Relaxed structures from a DFT study of these cases:
- Ir in place of one Rh atom 0.2 Å below the Al/Rh-terminated RhAl(110) surface
- Ir in place of one Rh atom 2.3 Å below the Al/Rh-terminated RhAl(110) surface
- Ir in place of one Rh atom 4.3 Å below the Al/Rh-terminated RhAl(110) surface

They can include metastable forms, forms that only their symmetry keeps from distorting, and reference structures, such as a clean host or a free molecule. Many lattices were held, and may come from another functional. Learned potentials proposed many of the starting structures, and made any amorphous part.

A slab (36 Al, 1 Ir and 35 Rh atoms), relaxed in rev-vdW-DF2 with the first 24 atoms held:
72
Lattice="8.9631 0 0 -2.9877 8.4505 0 0 0 24.1" pbc="T T F"
Rh 4.482 0 5.5
Al 1.992 0.704 5.5
Rh -0.498 1.408 5.5
Al 5.975 2.113 5.5
Rh 3.486 2.817 5.5
Al 0.996 3.521 5.5
Rh -1.494 4.225 5.5
Al 4.979 4.929 5.5
Rh 2.49 5.634 5.5
Al 0 6.338 5.5
Rh -2.49 7.042 5.5
Al 3.984 7.746 5.5
Al 0 0 7.613
Rh 6.473 0.704 7.613
Al 3.984 1.408 7.613
Rh 1.494 2.113 7.613
Al -0.996 2.817 7.613
Rh 5.477 3.521 7.613
Al 2.988 4.225 7.613
Rh 0.498 4.929 7.613
Al -1.992 5.634 7.613
Rh 4.482 6.338 7.613
Al 1.992 7.042 7.613
Rh -0.498 7.746 7.613
Rh 4.482 0 9.719
Al 1.992 0.704 9.714
Rh -0.499 1.408 9.719
Al 5.975 2.112 9.714
Rh 3.485 2.816 9.718
Al 0.996 3.52 9.713
Rh -1.494 4.225 9.717
Al 4.98 4.929 9.713
Rh 2.49 5.634 9.717
Al 0 6.339 9.713
Rh -2.489 7.043 9.718
Al 3.984 7.747 9.714
Al 0.001 0 11.846
Rh 6.474 0.704 11.82
Al 3.983 1.408 11.846
Rh 1.492 2.111 11.817
Al 7.966 2.816 11.84
Rh 5.475 3.519 11.815
Al 2.988 4.225 11.839
Rh 0.498 4.929 11.814
Al -1.992 5.634 11.839
Rh 4.485 6.34 11.815
Al 1.993 7.043 11.84
Rh -0.496 7.747 11.817
Rh 8.463 1.411 13.902
Rh 3.48 2.817 13.898
Rh 7.456 4.22 13.886
Rh 2.503 5.638 13.887
Rh -2.484 7.041 13.898
Rh 1.496 8.448 13.902
Al 1.992 0.704 13.979
Al 5.973 2.112 13.974
Al 0.995 3.522 13.963
Al 4.98 4.929 13.97
Al 0.002 6.336 13.963
Al 3.987 7.746 13.974
Rh 6.474 0.704 15.968
Rh 1.49 2.119 15.968
Rh 5.462 3.52 15.963
Ir 0.498 4.929 15.964
Rh 4.498 6.339 15.963
Rh -0.493 7.739 15.968
Al 0.008 0.003 16.146
Al 3.977 1.405 16.146
Al 7.958 2.834 16.171
Al 2.979 4.243 16.172
Al -1.983 5.616 16.172
Al 2.001 7.024 16.171

A slab (36 Al, 1 Ir and 35 Rh atoms), relaxed in rev-vdW-DF2 with the first 24 atoms held:
72
Lattice="8.9631 0 0 -2.9877 8.4505 0 0 0 24.1" pbc="T T F"
Rh 4.482 0 5.5
Al 1.992 0.704 5.5
Rh -0.498 1.408 5.5
Al 5.975 2.113 5.5
Rh 3.486 2.817 5.5
Al 0.996 3.521 5.5
Rh -1.494 4.225 5.5
Al 4.979 4.929 5.5
Rh 2.49 5.634 5.5
Al 0 6.338 5.5
Rh -2.49 7.042 5.5
Al 3.984 7.746 5.5
Al 0 0 7.613
Rh 6.473 0.704 7.613
Al 3.984 1.408 7.613
Rh 1.494 2.113 7.613
Al -0.996 2.817 7.613
Rh 5.477 3.521 7.613
Al 2.988 4.225 7.613
Rh 0.498 4.929 7.613
Al -1.992 5.634 7.613
Rh 4.482 6.338 7.613
Al 1.992 7.042 7.613
Rh -0.498 7.746 7.613
Rh 4.481 0 9.718
Al 1.991 0.704 9.713
Rh -0.498 1.408 9.719
Al 5.976 2.113 9.713
Rh 3.486 2.816 9.718
Al 0.996 3.521 9.713
Rh -1.492 4.226 9.72
Al 4.98 4.929 9.713
Rh 2.49 5.634 9.717
Al 0 6.338 9.713
Rh 6.471 7.042 9.72
Al 3.983 7.746 9.713
Al 8.962 0 11.842
Rh 6.474 0.705 11.818
Al 3.983 1.408 11.84
Rh 1.493 2.111 11.818
Al -0.995 2.817 11.842
Rh 5.478 3.52 11.817
Al 2.989 4.221 11.836
Rh 0.496 4.929 11.816
Al -1.992 5.633 11.842
Rh 4.483 6.338 11.816
Al 1.99 7.046 11.836
Rh -0.499 7.747 11.817
Rh 4.479 0.004 13.899
Rh -0.498 1.408 13.9
Rh 3.488 2.811 13.899
Rh 7.468 4.224 13.9
Ir 2.489 5.633 13.902
Rh -2.489 7.042 13.9
Al 1.991 0.703 13.974
Al 5.975 2.112 13.974
Al 0.993 3.516 13.973
Al 4.984 4.927 13.973
Al -0.006 6.34 13.973
Al 3.986 7.751 13.973
Rh 6.474 0.706 15.967
Rh 1.492 2.111 15.967
Rh 5.477 3.52 15.968
Rh 0.493 4.929 15.967
Rh 4.486 6.338 15.967
Rh -0.499 7.747 15.968
Al 3.983 1.408 16.151
Al -0.995 2.817 16.157
Al 2.986 4.226 16.154
Al -1.992 5.633 16.16
Al 1.992 7.041 16.154
Al 5.974 8.449 16.157

A slab (36 Al, 1 Ir and 35 Rh atoms), relaxed in rev-vdW-DF2 with the first 24 atoms held:
72
Lattice="8.9631 0 0 -2.9877 8.4505 0 0 0 24.1" pbc="T T F"
Rh 4.482 0 5.5
Al 1.992 0.704 5.5
Rh -0.498 1.408 5.5
Al 5.975 2.113 5.5
Rh 3.486 2.817 5.5
Al 0.996 3.521 5.5
Rh -1.494 4.225 5.5
Al 4.979 4.929 5.5
Rh 2.49 5.634 5.5
Al 0 6.338 5.5
Rh -2.49 7.042 5.5
Al 3.984 7.746 5.5
Al 0 0 7.613
Rh 6.473 0.704 7.613
Al 3.984 1.408 7.613
Rh 1.494 2.113 7.613
Al -0.996 2.817 7.613
Rh 5.477 3.521 7.613
Al 2.988 4.225 7.613
Rh 0.498 4.929 7.613
Al -1.992 5.634 7.613
Rh 4.482 6.338 7.613
Al 1.992 7.042 7.613
Rh -0.498 7.746 7.613
Rh 4.482 0.001 9.719
Al 1.992 0.704 9.713
Rh 8.464 1.407 9.719
Al 5.976 2.113 9.713
Rh 3.486 2.816 9.719
Al 0.997 3.518 9.711
Rh 7.467 4.225 9.718
Al 4.979 4.929 9.714
Rh 2.492 5.634 9.718
Al -0.001 6.341 9.71
Rh -2.491 7.043 9.719
Al 3.983 7.746 9.713
Al 0 0 11.843
Rh 6.473 0.704 11.82
Al 3.984 1.408 11.843
Rh 1.495 2.108 11.82
Al 7.964 2.811 11.843
Rh 5.476 3.52 11.819
Al 2.993 4.223 11.843
Ir 0.498 4.929 11.823
Al 6.966 5.635 11.843
Rh 4.483 6.338 11.819
Al 1.995 7.047 11.843
Rh -0.499 7.751 11.82
Rh 4.483 0.001 13.903
Rh 8.464 1.407 13.903
Rh 3.487 2.816 13.903
Rh 7.468 4.224 13.903
Rh 2.492 5.634 13.903
Rh 6.472 7.042 13.903
Al 1.992 0.704 13.974
Al 5.976 2.112 13.973
Al 0.997 3.519 13.98
Al 4.98 4.929 13.972
Al 0 6.339 13.98
Al 3.983 7.746 13.973
Rh 6.474 0.704 15.967
Rh 1.495 2.111 15.968
Rh 5.482 3.522 15.965
Rh 0.499 4.929 15.973
Rh 4.479 6.337 15.965
Rh -0.497 7.748 15.969
Al 3.985 1.409 16.157
Al -0.995 2.817 16.156
Al 2.989 4.225 16.156
Al -1.991 5.634 16.156
Al 1.992 7.042 16.156
Al -2.988 8.45 16.157
